| Compound | Symmetry | Method | Specific surface energy [J m⁻²] |
|---|---|---|---|
| ScIn15Sb16 (043) surface | Cm, No. 8 | r2SCAN+rVV10 | 0.50 |
| Hf5Sn2C3 (01-18) surface | R-3m, No. 166 | DFT-r2SCAN | 1.96 |
| KNa2CuO2 (100) surface | I4mm, No. 107 | DFT-r2SCAN | 0.50 |
| Er2RhAl4Ge2 (001) surface | I4/mmm, No. 139 | DFT-r2SCAN | 1.07 |